Calculated properties

[PBE] Ga4NP3 (R3m): bulk modulus = 85 GPa
[PET-MAD-S 1.6 (machine-learned potential)] WSiC2 (P3m1): bulk modulus = 238 GPa